formula  space group  case  theory  remark  result
otherwise bare Si₀.₅Ge₀.₅(001)-2×1 surface, biaxially strained by −2.0% to match the in-plane lattice of Si  -  reaction CH2* → CH* + H* (decomposition of an adsorbed fragment; the group's H moves to a surface Si atom that is two bonds from its site) bridging the two atoms of one dimer (Si and Si), 2.36 nm² cell  r2SCAN+rVV10  one random arrangement of the alloy  minimum possible magnitude of the imaginary frequency at the saddle point 905 cm⁻¹
amorphous In-Ga-Zn oxide (In:Ga:Zn = 1:3:6)  -  In atom (bonded to 4 O; 2.99 Å from the defect) at interstitial H (charge -1; as H on metal; nearest metals Ga at 1.6 Å, Ga at 2.0 Å, Ga at 2.9 Å, In at 3.0 Å and Zn at 3.3 Å)  DFT (r2SCAN)  not checked against measurements; a learned potential made the glass; usually not the lowest form at this charge; without the cell's charged background, about 0.2 eV higher per unit of positive charge; with the core hole its sign may differ  initial-state In 1s core-level binding energy shift relative to the In average in the defect-free film 0.40 eV; In 1s binding energy shift in the initial-state approximation, relative to the same atom without the defect 0.11 eV
C  Fd3̄m  substitutional Ge next to a H interstitial, net spin 0 μB at charge +1 and 1 μB at charge 0  HISS  it has rearranged away from the named sites; the pair isn't bound at some charges; such values missed their lab check  0 K emission peak width (FWHM) for capture of a CBM electron by the +1 charge state 0.70 eV; photoluminescence linewidth at 0 K for recombination of a valence-band hole with the defect in charge state 0 0.19 eV
Si–Si bond scission in SiH₂F-SiH₃ (Si cluster model) by aqueous F⁻ in the presence of NH₄⁺  -  3 further explicit waters, etchant at 1 mol/L, its parts already together, associative path  r2SCAN-D4/SMD//B3LYP-D4  this method missed its lab check; no saddle was found, so a constrained structure stands in for it  relative Gibbs energy of TS1 (Si-F formation, 25 °C, separated reactants taken as zero) 27.5 kJ mol⁻¹
ferroelectric Pca21-phase HfO₂ with uncompensated V_O (1.56% of O sites)  -  (001) film at 0% biaxial strain, Hf32O63 cell, lowest unconstrained path found for polarization reversal in 32 formula units  DFT (r2SCAN)  not checked against measurements; a path that begins at a vacancy wasn't tried  polarisation switching barrier 38.7 meV per formula unit
a-Al₂O₃/a-InGaZn₄O₇ stack  -  O atom (bonded to 2 Al at 1.68 to 1.69 Å with an angle of 131°; 3.0 Å into the amorphous Al2O3 from the interface) in a stack  PBEsol ΔSCF on HSE06 geometries  atoms' shifts narrowly missed their lab check; one small model of the interface  O 1s XPS peak shift towards higher binding energy from the average position inside the amorphous Al₂O₃ -1.28 eV; initial-state ΔBE(O 1s) vs. mean line in the a-Al₂O₃ interior -1.27 eV; final-state (relaxation) component of the O 1s chemical shift referenced to the mean peak position inside the amorphous Al₂O₃ -0.01 eV
polar orthorhombic (Pca21) HfO2 with Sr on 6.25% of the cation sites and compensating vacancies on 3.12% of the O sites  -  (111) film at +2% biaxial strain, one quasi-random Hf30Sr2O62 cell, uniform polarization reversal with the polar and spacer layers swapping roles  r2SCAN+rVV10  the polar phase is strongly distorted  transition-state volume per cation 34.25 Å³; calculated band gap (at the transition state) 4.53 eV
In-Ga-O in the amorphous phase (In:Ga at. ratio 1:1)  -  O atom (bonded to 3 In and 1 Ga at 1.99 to 2.26 Å) (the higher in coupling of 2 such), defect-free, quenched sample 6  DFT (r2SCAN)  such values missed their lab check; a learned potential made the glass  nuclear quadrupole coupling constant C_Q of ¹⁷O 1.44 MHz; η_Q 0.36
gas-phase dissociation CrO2(OH)(OiPr)⁺ → CrO2(OH)⁺ + OiPr  -  -  ωB97M-V//ωB97X-D3(BJ)  not checked against measurements; the double hybrid and the other functionals disagree; the ion is at best metastable  dissociation energy (T = 0 K) 3.43 eV
Ge-I  -  substitutional Li  DFT (r2SCAN)  the spin is unsure  number of unpaired electrons in the -2 charge state 1; number of unpaired electrons in the -3 charge state 0.0; Li site-projected magnetic moment inside the PAW augmentation sphere, defect charge -2 0.04 μB
CH₂C(CH)NH₂ adsorbed on Al/Cu-terminated θ-CuAl₂(101)  -  -  rev-vdW-DF2  this method missed its lab check; the surface itself rearranges  formation energy relative to CH₄(g), NH₃(g) and H₂(g) 3.14 eV
hydrogen loss from adsorbed SiHCl₃ (SiHCl₃* → SiCl₃* + H*) on the Si-terminated C54-TiSi₂(111) slab carrying 4.4 preadsorbed CH₃CH(CH₃)O/nm²  -  1.36 nm² cell  harmonic transition-state theory on r2SCAN+rVV10//rev-vdW-DF2  the same calculation in rev-vdW-DF2 missed its lab check on clean surfaces' barriers; the layer has a lower arrangement that the search missed; the barrier may be too high, as the path starts above the reactants' lowest state; the surface itself rearranges; counts from the reactant's rearranged layer; the top may be too high, as its layer is in a higher form than the reactant's; the search may have missed a lower arrangement of the layer; the barrier may be too low, as DFT didn't follow the whole path; may be too fast, as any rise to the separated fragments isn't counted  log₁₀ of the reaction probability per gas-surface collision at 300 °C, without blocking by the layer -15.8
HCO on the (0001) face of ruthenium precovered by N,N′-dimethylacetamidinate at 3.1 per nm²  -  1.59 nm² cell, Me-amd: N,N'-dimethylacetamidinate  r2SCAN+rVV10//rev-vdW-DF2  the same calculation in rev-vdW-DF2 missed its lab check on clean surfaces; an adsorbed state may be short-lived  formation energy relative to CH₄(g), H₂O(g) and H₂(g) 1.38 eV
β-Si₃N₄(0001) surface with 6.0 NH₂ groups and 6.0 NH groups per nm²  -  etch step (*N)2(*NH)SiCl + HF(g) → (*N)2(*NH)SiF + HCl(g) (HF replacing Cl), 1.50 nm² cell  transition-state theory on HSE06-D3(BJ)//r2SCAN+rVV10 with a ωB97M-V cluster correction  r2SCAN+rVV10 missed its lab check on barriers  log10 of the rate constant in s⁻¹ for reaction from the adsorbed state at 25 °C -18.7; log10 of the rate constant in s⁻¹ for reaction from the adsorbed state at 250 °C -4.9; log10 of the rate constant in s⁻¹ for reaction from the adsorbed state at 600 °C 2.5
clean (110) surface of tungsten  -  surface W atom (bonded to 10 W, and to In of the adsorbate; level with the adsorbate-free surface's top heavy atom; one of 3 alike) beside the adsorbed product of the step InMe3 → InMe2* + Me*, coverage 0.88 per nm²  RPBE ΔSCF on r2SCAN+rVV10 geometries  its lab check passed, but had no case like this; the product may have lower forms  W 4f7/2 binding energy (referenced to the Fermi level, calibrated to one measured line) 31.16 eV; W 4f7/2 chemical shift referenced to the substrate's own W 4f7/2 line -0.23 eV
polar orthorhombic (Pca2_1) ZrO₂, La on 3.12% of cation sites, Sc on 3.12% of cation sites, compensating O vacancies on 1.56% of O sites  -  stress-free, one quasi-random Zr30LaScO63 cell, single domain, axis 1 the long one and 3 along the polarization as counted from fluorite  hybrid DFT (HSE06)  not checked against measurements  piezoelectric stress coefficient e33 -1.37 C/m²; piezoelectric stress coefficient e31 -1.84 C/m²; piezoelectric stress coefficient e32 -1.88 C/m²; piezoelectric stress coefficient e15 -0.33 C/m²; piezoelectric stress coefficient e24 0.56 C/m²
amorphous In-Ga-Zn-O (In:Ga:Zn = 3:2:1)  -  O atom (bonded to 2 In and 2 Ga; 3.59 Å from the defect) at an O vacancy (charge 0; the missing O was bonded to 1 In and 2 Ga; nearest metals In at 1.7 Å, Ga at 1.8 Å, Ga at 2.6 Å, Ga at 3.1 Å and In at 3.8 Å)  HSE06 on r2SCAN geometries  such values missed their lab check; a learned potential made the glass  nuclear quadrupole coupling constant C_Q of ¹⁷O 2.41 MHz
gaseous IrF3(NH2)  -  name: amidotrifluoroiridium  binary-encounter-Bethe (BEB) theory on Hartree-Fock orbitals with an ωB97M-V threshold  not checked against measurements; its ionization threshold is unsure  total electron-impact ionization cross section at 12 eV 0.0548 Å²
ZnGaInO₄  P2/m  Au on the Ga site, Ga and Zn ordered in rows, charge -1, spin 1/2, about Cs symmetry, nucleus: In with 6 O at 2.15 to 2.22 Å, 3.64 Å from the atom with the most spin, mean of 2 alike  hybrid DFT (HSE06)  -  quadrupolar coupling constant C_Q of ¹¹⁵In 164 MHz; quadrupolar asymmetry parameter η_Q 0.63; Voronoi atomic spin population ρ 0.000 electrons
free-standing rock-salt (Fm-3m) GaN(110) slab with 10 cation layers  -  2×2 cell, with 3 H2O taken up on each face per 50 Å² cell  r2SCAN+rVV10  not checked against measurements  polymorph energy of the parent crystal versus bulk wurtzite (P63mc) 867.8 meV per cation
monoclinic HfO₂  P2₁/c  Sr on the Hf site next to a H interstitial, charge 0, spin 1/2, about C1 symmetry, nucleus: Hf with 7 O at 2.02 to 2.44 Å, 2.03 Å from the atom with the most spin  PBEsol on HSE06 geometries  this charge is never the stable one  Voronoi atomic spin population ρ -0.010 electrons
aqueous cleavage of the Si-Sb bond of SiF3-SbH2 (a cluster model of antimony-doped silicon) by HF  -  3 further explicit waters, etchant at 1 mol/L, associative path  ωB97M-V/C-PCM//B3LYP-D4  this method missed its lab check  free energy of activation ΔG_act (25 °C, max. rise from reactants or any prior minimum) 67.9 kJ mol⁻¹; log10 of the pseudo-first-order Eyring rate constant per bond in s⁻¹ at 25 °C and 1 mol/L etchant 0.9
clean (110) surface of molybdenum  -  Si atom (bonded to 3 H, and to 3 Mo of the surface) of intact adsorbed SiH3, coverage 0.89 per nm²  RPBE ΔSCF on r2SCAN+rVV10 geometries  its lab check passed, but had no case like this; at best metastable, as a reacted form is lower  Si 2p3/2 binding energy (referenced to the Fermi level, calibrated to one measured line) 99.73 eV
reaction Hf(CH3O)(MeCp)2(CH3)* → Hf(MeCp)2(CH3)* + CH3O* on Si-terminated HfSi(210) (axes b < c < a)  -  -  RPBE//rev-vdW-DF2  DFT didn't follow the whole path  TS energy vs. gas-phase reactant 0.74 eV
amorphous In-Ga-Zn-O (In:Ga:Zn = 4:1:1)  -  O atom (bonded to 2 In and 1 Ga; 3.01 Å from the defect) at an O vacancy with one H 4.0 Å away (charge -1; as H on metal; the missing O was bonded to 4 In; the metals nearest to the vacant site are In at 1.7 Å, In at 1.9 Å, In at 2.0 Å, Zn at 3.7 Å and Ga at 3.8 Å)  DFT (r2SCAN)  such values missed their lab check; a learned potential made the glass; metals trap two of the electrons, and in HSE06 such forms are almost never as stable as charge +1  nuclear quadrupole coupling constant C_Q of ¹⁷O 5.15 MHz; η_Q 0.41
(111) surface of silicon with one Cl atop every top-layer Si atom  -  etch step (*Si)3SiCl + Br2(g) → (*Si)2SiBrCl + *SiBr (Br2 breaking the Si-Si back bond), 1.15 nm² cell  RPBE//r2SCAN+rVV10  not checked against measurements  E_ads of the reactant prior to reaction (more negative = stronger binding) 0.11 eV
a single Mn adatom on Ti(0001) under 1.5% of biaxial compression  -  -  DFT-PBEsol  functionals disagree on its spin  d_TS(ad–Ti), shortest, lowest-barrier hop 2.42 Å; height above the topmost atom of the clean surface at the saddle point of the lowest-barrier hop 1.88 Å; abs(m_s) of the adatom from Hirshfeld partitioning, saddle point of the lowest-barrier hop 3.78 μB
4H-SiC(0001), with one OH on each top Si atom  -  band of the Si-O stretch of OH bonded to Si (the higher in wavenumber of 2 such; one mode per cell) at the reacting site before the step O-H* + MoO2Cl2 → O-MoO2Cl* + HCl, 1.0 nm² cell  DFT-PBEsol  not checked against measurements; an idealized termination; rough, from few k-points  infrared intensity per cell, sum of the two in-plane polarizations 32 km/mol
rock salt Al0.75Sc0.25N with As on 8.33% of the anion sites  -  stress-free, one quasi-random Al36Sc12N44As4 cell  r2SCAN+rVV10  -  effective coordination number of arsenic 5.6; mean bond length around As 2.488 Å
Ru-for-Ni substitution at the (111) twin interface in MnP-type NiSi  -  substituting for Ni 2.5 Å from the boundary plane, one solute atom per 1.14 nm²  DFT (r2SCAN)  not checked against measurements  segregation energy from substitutional solution in the NiSi bulk (negative when the solute is bound) 0.09 eV
α-cristobalite SiO2(101) with 4.9 single silanols per nm²  -  reaction O-Sb(OEt)2* + H2O → O-Sb(OH)(OEt)* + EtOH (co-reactant's ligand exchange; following O-H* + Sb(OEt)3 → O-Sb(OEt)2* + EtOH; the grafted Sb is bonded to one O of the surface), 1.63 nm² cell  transition-state theory on rev-vdW-DF2//r2SCAN+rVV10  r2SCAN+rVV10 missed its lab check on barriers; the products lie above the transition state  log10 of the rate constant in s⁻¹ from the adsorbed state at 300 °C 5.7; log10 of the rate constant in s⁻¹ from the adsorbed state at 400 °C 6.7
clean Cu₂O(111) slab  -  Cl atom (in Cl4Si2; bonded to Si, and to Cu of the surface) of reacted Si2Cl6 (split into Cl4Si2 (on Cu and O) and 2 × Cl (on Cu)), coverage 0.81 per nm²  HSE06 ΔSCF on r2SCAN+rVV10 geometries  not checked against measurements; another termination may be more stable; the surface is metastable, as it has a lower form; other products may be lower  Cl 2p3/2 binding energy shift relative to Cl bonded to Si in gas-phase Si₂Cl₆ -1.38 eV